1. amorphous Si3N4, surface groups: 4.3 NH2/nm² + 4.3 NH/nm², reaction Ru(PhEt)(Et-chd) → Ru(PhEt)* + Et-chd (Ru(PhEt)(Et-chd) = (1-ethyl-1,4-cyclohexadiene)(ethylbenzene)ruthenium) at a full inhibitor layer of butanal (bound by butanal → C4H8O*; 0.9 per nm²), 1.16 nm² cell, gas at 10 Pa: transition-state theory on rev-vdW-DF2//r2SCAN+rVV10 (remark: not checked against measurements; from a constrained structure, not a true saddle; its edge-sharing tetrahedra may be unusually reactive; one patch of a glass that a learned potential made; the slab has a lower form; with estimated vibrations) log10(net TOF / s⁻¹) at 150 °C, without competing reactions -17.4, log10(net TOF / s⁻¹) at 250 °C, without competing reactions -13.1, log10(net TOF / s⁻¹) at 350 °C, without competing reactions -10.1
2. polar orthorhombic (Pca21) ZrO2 with Ca on 6.25% of the cation sites and compensating vacancies on 3.12% of the O sites, stress-free, one quasi-random Zr30Ca2O62 cell: PBEsol (remark: not checked against measurements; the polar phase is strongly distorted) K_VRH 203 GPa, GH 84 GPa
3. Pt (Fm-3m), Sb on Pt's site: RPBE (remark: the same calculation in PBEsol missed its lab check) isotropic elastic dipole (positive for lattice expansion) 7.2 eV
4. W(110) (clean surface), reaction MoCl5 → MoCl4* + Cl* at a full inhibitor layer of (dimethylamino)trimethylsilane (bound by SiMe3(NMe2) → SiC5H14N* + ½ H2; 2.0 per nm²), 1.48 nm² cell: optB88-vdW//r2SCAN+rVV10 (remark: not checked against measurements; from a constrained structure, not a true saddle; the inhibitors move aside, over an unknown barrier) transition-state energy relative to the separated reactants -5.12 eV, energy barrier with respect to the adsorbed state 0.26 eV, shift of the transition-state energy by the inhibitor, inhibited less uninhibited surface, each at its best site 0.88 eV
5. Ge(100)-(2×1):Cl with one Cl bonded to each Ge of every dimer, band of the Ge-Cl stretch of Cl bonded to Ge (mixed with the motion of the slab's own bonds; 8 modes per cell), 1.3 nm² cell: r2SCAN+rVV10 intensity-weighted ⟨ν̃_harm⟩ 417 cm^-1
6. Au (Fm-3m), suspended 1.04 nm diameter [110]-oriented nanowire, 14 atoms per repeat, 300 K, current along the wire: PBEsol on rescaled r2SCAN geometries (remark: not checked against measurements) Sharvin conductance 11.6 G₀, specific ballistic conductance Gb/A 1.09 ×10¹⁵ S/m², conductance per unit cross section relative to bulk in the ballistic limit 1.19, conductivity normalised by its bulk value at the same constant τ 1.06
7. Ir(111) + 7.9 Cl/nm² (adsorbed on the bare surface), reaction Cl(g) → Cl(surface), 0.76 nm² cell: RPBE//r2SCAN+rVV10 (remark: r2SCAN+rVV10 missed its lab check) coverage-averaged reaction energy, 0 → this coverage -2.36 eV
8. the product complex of the gas-phase ligand exchange InF3 + AlCl3 → InClF2 + AlCl2F, singlet: r2SCAN-D4//ωB97X-D3(BJ) (remark: not checked against measurements) H_rel (298 K, separated reactants as zero) -297.6 kJ/mol